orthorhombic Y2Co2Cu (space group No. 71) by r2SCAN (remark: metallic, and in good metals electrons carry most of the heat) → bulk over shear modulus 2.51, longitudinal sound speed 4.61 km/s, transverse sound speed 2.35 km/s, mean sound speed 2.63 km/s, Debye temperature 299 K, minimum lattice thermal conductivity 0.75 W/(m K)
orthorhombic CsGaH4 (space group No. 62) by r2SCAN → bulk over shear modulus 1.89, longitudinal sound speed 2.33 km/s, transverse sound speed 1.30 km/s, mean sound speed 1.44 km/s, Debye temperature 160 K, minimum lattice thermal conductivity 0.38 W/(m K)
monoclinic Bi4SeS5 (space group No. 12) by r2SCAN+rVV10 → bulk over shear modulus 1.69, longitudinal sound speed 3.05 km/s, transverse sound speed 1.75 km/s, mean sound speed 1.95 km/s, Debye temperature 191 K, minimum lattice thermal conductivity 0.40 W/(m K)
monoclinic Sr2ZnSbN (space group No. 11) by r2SCAN+rVV10 → bulk over shear modulus 1.55, longitudinal sound speed 4.36 km/s, transverse sound speed 2.57 km/s, mean sound speed 2.84 km/s, Debye temperature 291 K, minimum lattice thermal conductivity 0.62 W/(m K)
Pd5AuTe (space group P4/mmm) by r2SCAN (remark: metallic, and in good metals electrons carry most of the heat) → bulk over shear modulus 3.79, longitudinal sound speed 4.13 km/s, transverse sound speed 1.82 km/s, mean sound speed 2.06 km/s, Debye temperature 237 K, minimum lattice thermal conductivity 0.65 W/(m K)
tetragonal CaYAu2 (space group No. 123) by r2SCAN (remark: metallic, and in good metals electrons carry most of the heat) → bulk over shear modulus 2.59, longitudinal sound speed 3.31 km/s, transverse sound speed 1.67 km/s, mean sound speed 1.87 km/s, Debye temperature 195 K, minimum lattice thermal conductivity 0.45 W/(m K)
tetragonal Ti4Nb3Sn (space group No. 123) by r2SCAN (remark: metallic, and in good metals electrons carry most of the heat) → bulk over shear modulus 2.83, longitudinal sound speed 5.18 km/s, transverse sound speed 2.54 km/s, mean sound speed 2.85 km/s, Debye temperature 325 K, minimum lattice thermal conductivity 0.84 W/(m K)
monoclinic Ba3CrTi2O9 (space group No. 12) by r2SCAN+U → bulk over shear modulus 1.50, longitudinal sound speed 7.29 km/s, transverse sound speed 4.33 km/s, mean sound speed 4.80 km/s, Debye temperature 614 K, minimum lattice thermal conductivity 1.6 W/(m K)
tetragonal MgRh2Al2 (space group No. 127) by r2SCAN (remark: metallic, and in good metals electrons carry most of the heat) → bulk over shear modulus 2.51, longitudinal sound speed 6.07 km/s, transverse sound speed 3.09 km/s, mean sound speed 3.47 km/s, Debye temperature 421 K, minimum lattice thermal conductivity 1.1 W/(m K)
TiCoRhSn (space group F-43m) by r2SCAN (remark: metallic, and in good metals electrons carry most of the heat) → bulk over shear modulus 2.52, longitudinal sound speed 5.52 km/s, transverse sound speed 2.81 km/s, mean sound speed 3.15 km/s, Debye temperature 380 K, minimum lattice thermal conductivity 1.0 W/(m K)
tetragonal La5Sc2Mg (space group No. 107) by r2SCAN (remark: metallic, and in good metals electrons carry most of the heat) → bulk over shear modulus 2.07, longitudinal sound speed 3.14 km/s, transverse sound speed 1.70 km/s, mean sound speed 1.90 km/s, Debye temperature 178 K, minimum lattice thermal conductivity 0.36 W/(m K)
triclinic In2(C2O4)(SeO3)2·4H2O (space group No. 2) by r2SCAN+rVV10 → bulk over shear modulus 1.99, longitudinal sound speed 3.55 km/s, transverse sound speed 1.95 km/s, mean sound speed 2.17 km/s, Debye temperature 295 K, minimum lattice thermal conductivity 0.86 W/(m K)